At the r²SCAN level, a Zn atom (bonded to 4 O; to 5 O without the defect; 3.99 Å from the defect) at an O vacancy holding one H (charge -1; as H on metal; the missing O was bonded to 2 In and 2 Zn; nearest metals Zn at 1.6 Å, In at 1.9 Å, Zn at 2.3 Å, In at 2.8 Å and Zn at 3.5 Å) in amorphous In-Ga-Zn-O (In:Ga:Zn = 1:1:2) (remark: such values missed their lab check; a learned potential made the glass; metals trap two of the electrons, and in HSE06 such forms are almost never as stable as charge +1; the sign means little, as η is near 1) shows a ⁶⁷Zn quadrupolar coupling constant C_Q of 11.1 MHz and an electric-field-gradient (EFG) asymmetry η of 0.96.

At the HSE06 ΔSCF on r²SCAN geometries level, a Ga atom (neighbours O at 1.88, 1.92, 1.92, 1.96 and 1.98 Å; nearest metal Zn at 3.15 Å) in amorphous In-Ga-Zn oxide (In:Ga:Zn = 2:2:1) (defect-free, quenched sample 3) (remark: not checked against measurements; a learned potential made the glass) shows an EB(Ga 2p) − ⟨EB(Ga 2p, defect-free film)⟩ of -0.13 eV.

At the rev-vdW-DF2 level, the band of the C-C stretch of CH bonded to two C (mixed with the bend of CH bonded to two C; skeletal bend at CH bonded to two C; the 3rd highest in wavenumber of 3 such; one mode per cell) at the reacting site after the step OH* + aniline → NHPh* + H2O on hydroxylated m-HfO2(-111) with 2.3 terminal and 2.3 bridging OH groups per nm² (1.3 nm² per periodic cell) (remark: the product may have lower forms) shows a mean bond distance of the stretching bonds of 1.397 angstrom.

At the r²SCAN level, a boron dopant on a nitrogen site in wurtzite AlN (No. 186) (+4 charge state, B relaxes to an interstitial-like position next to the vacated site) shows a boron–aluminum separation for the 4th closest Al in the combined coordination environment of B and its unrelaxed site of 3.08 angstrom, a B–Al stretching force constant for the 4th nearest Al among the neighbors of B and of its initial site of 0.0 eV/Å², a boron–aluminum separation for the 5th closest Al in the combined coordination environment of B and its unrelaxed site of 4.08 angstrom and a B–Al stretching force constant for the 5th nearest Al among the neighbors of B and of its initial site of 1.6 eV/Å².

At the binary-encounter-Bethe (BEB) theory on Hartree-Fock orbitals with an ωB97M-V threshold level, gaseous AlMe(vinyl) (name: methyl(vinyl)aluminium) (remark: not checked against measurements) shows a total electron impact ionisation cross-section at 50 eV of 11.3 Å², a total electron impact ionisation cross-section at 70 eV of 11.5 Å², a total electron impact ionisation cross-section at 100 eV of 10.9 Å², a total electron impact ionisation cross-section at 200 eV of 8.24 Å², a total electron impact ionisation cross-section at 500 eV of 4.67 Å² and a total electron impact ionisation cross-section at 1000 eV of 2.79 Å².

According to r²SCAN on HSE06 geometries, interstitial hydrogen neighboring a missing silicon atom in sinoite (Si2N2O) (charge -2, spin 1/2, about C1 symmetry, nucleus: O with 2 Si at 1.62 to 1.63 Å, 2.7 Å from the atom with the most spin) has an electric quadrupole interaction constant eQV_zz/h of O-17 of -4.99 MHz and a Voronoi spin population of the atom of 0.009 electrons.

At the harmonic transition-state theory on RPBE//rev-vdW-DF2 level, the reaction cod* → cyclo[CH2CH2CHCHCH2CHCHCH]* + H* on Si-terminated PtSi(011) (axes b < a < c) (cod: 1,5-cyclooctadiene) shows a 200 °C forward rate constant, log10(k/s⁻¹) of -5.1, a 300 °C forward rate constant, log10(k/s⁻¹) of -2.1, a 400 °C forward rate constant, log10(k/s⁻¹) of 0.0 and a log10 of the reactive sticking probability at 300 °C of -12.1.

According to RPBE//rev-vdW-DF2, the reaction H2* + Br* → HBr* + H* on Si/Ti-terminated C54-TiSi2(131) (axes a < b < c) (remark: DFT didn't follow the whole path; the top lies below the separated reactants or products) has an activation barrier with respect to the separately adsorbed reactants of 1.66 eV.

At the r²SCAN-D4//ωB97X-D3(BJ) level, gaseous Rh(Me-amd)(C2H4) (name: (N,N'-dimethylacetamidinato)(ethylene)rhodium) (remark: not checked against measurements) shows a vertical ionization energy of 6.53 eV, a first adiabatic ionization energy of 6.28 eV, an adiabatic EA of 0.73 eV and an anion vertical detachment energy of 1.37 eV.

According to ωB97M-V/SMD//B3LYP-D4 with no outer waters, [WO2(C6H4O2)(OH)(H2O)]⁻(aq) (distorted octahedral, singlet, ligand bound by 2 phenolic O; ligand, in any protonation state: catecholate) has a lowest Wiberg bond order from W to the ligand's phenolic O of 0.46, a highest Wiberg bond order from W to the ligand's phenolic O of 0.63, a min. WBI(W=O) of 1.58, a largest W=O Wiberg bond index of 1.60, a W-OH bond order (Wiberg) of 0.77 and a W–OH₂ bond order (Wiberg) of 0.14.

According to transition-state theory with Eckart tunneling on ωB97M-V//ωB97X-D3(BJ), the gas-phase reaction HfCpCl3 + cyclo[NHSiH2NHSiH2] → Hf(NHSiH2NHSiH2Cl)CpCl2 (second reactant: a molecular model of a silazane ring of two Si; surface modeled: silicon nitride) (remark: not checked against measurements; a structure keeps a stray imaginary mode; overstated, as the saddle lies below the reactants) has a log10(k∞/cm³ molecule⁻¹ s⁻¹) at 100 °C of -15.4, a log10(k∞/cm³ molecule⁻¹ s⁻¹) at 200 °C of -15.7, a log10(k∞/cm³ molecule⁻¹ s⁻¹) at 300 °C of -15.8 and a log10(k∞/cm³ molecule⁻¹ s⁻¹) at 400 °C of -15.9.

At the ωB97M-V/C-PCM//B3LYP-D4 level, the reaction of Sn(OH)3(OIn(OH)2(H2O)) with HCl in water to yield In(OH)3(H2O) and SnCl(OH)3 (1 molar in pure water, molecules treated as undissociated, explicit solvent omitted) (remark: checked against only a few measurements) shows a free-energy change ΔG from reactants to products at 25 °C of -46.8 kJ mol⁻¹.

According to GGA-PBEsol, anatase TiO2 with 1 C for Ti in 8 formula units (stress-free) (remark: the same calculation in r2SCAN+rVV10 missed its lab check; these methods wrongly put other TiO2 phases below rutile) has a ΔE_tot w.r.t. the rutile-type phase of 13.9 meV per formula unit.

According to r²SCAN ΔSCF on HSE06 geometries, an O atom (bonded to 3 Hf at 2.04 to 2.16 Å; 5.2 Å into the amorphous HfO2 from the interface at the N face (000-1) of GaN) in a stack of HfO2 on GaN(0001) (remark: atoms' shifts narrowly missed their lab check; one small model of the interface) has an O 1s binding energy shift relative to the average inside the amorphous HfO2 of -0.42 eV.

According to transition-state theory on r²SCAN+rVV10, the reaction SiH2Cl2(g) → SiHCl2* + H* (dissociative adsorption; SiHCl2 goes to the P atom and H to the Si atom) at the two atoms of one dimer (bare Si and bare P) on clean Si(001)-2×1 (2.36 nm² cell) (remark: this method missed its lab check on barriers; a lower path may exist) has a log10 of the rate coefficient in s⁻¹ for crossing the barrier out of the adsorbed state at 800 °C of 8.9 and a log10 of the rate coefficient in s⁻¹ for crossing the barrier out of the adsorbed state at 1000 °C of 9.3.

At the B2GP-PLYP-D3(BJ)//ωB97X-D3(BJ) level, electron-impact ion-pair formation of Cu⁺ and Cl⁻ from gas-phase CuCl (remark: not checked against measurements) shows a thermodynamic threshold (T = 0 K) of 7.97 eV.